DFT results

r2SCAN gives SrPd3Si2 (space group P6/mmm, #191) a Bader partial charge averaged over Sr sites of 1.43 e, a Bader partial charge averaged over Pd sites of -0.71 e and a Bader partial charge averaged over Si sites of 0.35 e.

r2SCAN gives MnCoGa2 (space group P4/mmm, #123) a Bader partial charge averaged over Mn sites of 0.44 e, a Bader partial charge averaged over Co sites of -0.21 e and a Bader partial charge averaged over Ga sites of -0.11 e.

r2SCAN+rVV10 gives hexagonal ZnTe (space group P6_3mc, #186) a Bader partial charge averaged over Zn sites of 0.60 e and a Bader partial charge averaged over Te sites of -0.60 e.

r2SCAN predicts that Zr4In2CO (space group P-3m1, #164) has a Bader partial charge averaged over Zr sites of 1.41 e, a Bader partial charge averaged over In sites of -0.94 e, a Bader partial charge averaged over C sites of -2.22 e and a Bader partial charge averaged over O sites of -1.54 e.

r2SCAN gives Dy3Zn11 (space group Immm, #71) a Bader partial charge averaged over Dy sites of 1.51 e and a Bader partial charge averaged over Zn sites of -0.41 e.

r2SCAN gives DyPdGa (space group Pnma, #62) a Bader partial charge averaged over Dy sites of 1.58 e, a Bader partial charge averaged over Pd sites of -1.32 e and a Bader partial charge averaged over Ga sites of -0.25 e.

r2SCAN gives Ca3Cu2Ge4 (space group C2/m) a Bader partial charge averaged over Ca sites of 1.42 e, a Bader partial charge averaged over Cu sites of -0.46 e and a Bader partial charge averaged over Ge sites of -0.83 e.

r2SCAN gives La4Pd3Si (space group Pmm2) a Bader partial charge averaged over La sites of 1.37 e, a Bader partial charge averaged over Pd sites of -1.37 e and a Bader partial charge averaged over Si sites of -1.39 e.

r2SCAN+rVV10 predicts that Cs2TlSn2Br7 (space group I4/mmm, #139) has a Bader partial charge averaged over Cs sites of 0.87 e, a Bader partial charge averaged over Tl sites of 0.81 e, a Bader partial charge averaged over Sn sites of 1.17 e and a Bader partial charge averaged over Br sites of -0.70 e.

r2SCAN gives Hf4AlSi (space group I422, #97) a Bader partial charge averaged over Hf sites of 0.75 e, a Bader partial charge averaged over Al sites of -0.72 e and a Bader partial charge averaged over Si sites of -2.30 e.

r2SCAN predicts that Rb5Tl9 (space group P-62m, #189) has a Bader partial charge averaged over Rb sites of 0.70 e and a Bader partial charge averaged over Tl sites of -0.39 e.

r2SCAN+rVV10 predicts that Na2BaCaCl6 (space group R3, #146) has a Bader partial charge averaged over Na sites of 0.88 e, a Bader partial charge averaged over Ba sites of 1.63 e, a Bader partial charge averaged over Ca sites of 1.61 e and a Bader partial charge averaged over Cl sites of -0.83 e.

r2SCAN+rVV10 predicts that Rb3SbSe4 (space group Pnma) has a Bader partial charge averaged over Rb sites of 0.81 e, a Bader partial charge averaged over Sb sites of 1.18 e and a Bader partial charge averaged over Se sites of -0.91 e.

r2SCAN predicts that Mg2RhGa (space group P6_3/mmc, #194) has a Bader partial charge averaged over Mg sites of 1.50 e, a Bader partial charge averaged over Rh sites of -2.71 e and a Bader partial charge averaged over Ga sites of -0.29 e.

r2SCAN+U gives Y2MgVO6 (space group C2/m, #12) a Bader partial charge averaged over Y sites of 2.23 e, a Bader partial charge averaged over Mg sites of 1.75 e, a Bader partial charge averaged over V sites of 2.21 e and a Bader partial charge averaged over O sites of -1.40 e.

r2SCAN gives Ag2AuZn6 (space group C2/m, #12) a Bader partial charge averaged over Ag sites of -0.39 e, a Bader partial charge averaged over Au sites of -0.77 e and a Bader partial charge averaged over Zn sites of 0.26 e.

r2SCAN predicts that ScPd6Tl (space group P4/mmm) has a Bader partial charge averaged over Sc sites of 1.67 e, a Bader partial charge averaged over Pd sites of -0.35 e and a Bader partial charge averaged over Tl sites of 0.45 e.

r2SCAN+rVV10 predicts that RbAu2PS4 (space group I222, #23) has a Bader partial charge averaged over Rb sites of 0.85 e, a Bader partial charge averaged over Au sites of 0.13 e, a Bader partial charge averaged over P sites of 1.34 e and a Bader partial charge averaged over S sites of -0.61 e.

r2SCAN+rVV10 gives InSb (space group P4_2/mnm, #136) a Bader partial charge averaged over In sites of 0.54 e and a Bader partial charge averaged over Sb sites of -0.54 e.

r2SCAN+rVV10 gives C8H5F3N2O (space group P-1, #2) a Bader partial charge averaged over C sites of 0.62 e, a Bader partial charge averaged over H sites of 0.18 e, a Bader partial charge averaged over O sites of -1.23 e, a Bader partial charge averaged over N sites of -1.31 e and a Bader partial charge averaged over F sites of -0.67 e.

r2SCAN gives Zr8C2O (space group C2/m, #12) a Bader partial charge averaged over Zr sites of 0.75 e, a Bader partial charge averaged over C sites of -2.26 e and a Bader partial charge averaged over O sites of -1.51 e.

r2SCAN gives Ba2RuF8 (space group C2/m, #12) a Bader partial charge averaged over Ba sites of 1.75 e, a Bader partial charge averaged over Ru sites of 2.22 e and a Bader partial charge averaged over F sites of -0.71 e.

r2SCAN+U gives hexagonal FeInO3 (space group P6_3/mmc, #194) a Bader partial charge averaged over Fe sites of 1.89 e, a Bader partial charge averaged over In sites of 1.97 e and a Bader partial charge averaged over O sites of -1.29 e.

r2SCAN predicts that LaMg2Ir (space group Cmcm, #63) has a Bader partial charge averaged over La sites of 1.22 e, a Bader partial charge averaged over Mg sites of 1.11 e and a Bader partial charge averaged over Ir sites of -3.44 e.

r2SCAN gives YMg14Hf (space group Amm2, #38) a Bader partial charge averaged over Y sites of 0.90 e, a Bader partial charge averaged over Mg sites of 0.31 e and a Bader partial charge averaged over Hf sites of -5.29 e.

r2SCAN gives Na3NiH5 (space group Cmcm, #63) a Bader partial charge averaged over Na sites of 0.83 e, a Bader partial charge averaged over Ni sites of 0.09 e and a Bader partial charge averaged over H sites of -0.52 e.

r2SCAN gives BaCa2Pd9 (space group R-3m, #166) a Bader partial charge averaged over Ba sites of 1.27 e, a Bader partial charge averaged over Ca sites of 1.40 e and a Bader partial charge averaged over Pd sites of -0.45 e.

r2SCAN predicts that Fe2Zn (space group Cmcm, #63) has a Bader partial charge averaged over Fe sites of 0.02 e and a Bader partial charge averaged over Zn sites of -0.04 e.

r2SCAN gives Nb2PdSn (space group P2_1/m, #11) a Bader partial charge averaged over Nb sites of 0.33 e, a Bader partial charge averaged over Pd sites of -0.79 e and a Bader partial charge averaged over Sn sites of 0.13 e.

r2SCAN gives BaPb3 (space group R-3m, #166) a Bader partial charge averaged over Ba sites of 1.19 e and a Bader partial charge averaged over Pb sites of -0.40 e.

r2SCAN predicts that Mg3Ir8B6 (space group Fmmm, #69) has a Bader partial charge averaged over Mg sites of 1.68 e, a Bader partial charge averaged over Ir sites of -0.74 e and a Bader partial charge averaged over B sites of 0.15 e.

r2SCAN gives YSc2MgCu4 (space group R-3m, #166) a Bader partial charge averaged over Y sites of 1.56 e, a Bader partial charge averaged over Sc sites of 1.47 e, a Bader partial charge averaged over Mg sites of 1.54 e and a Bader partial charge averaged over Cu sites of -1.51 e.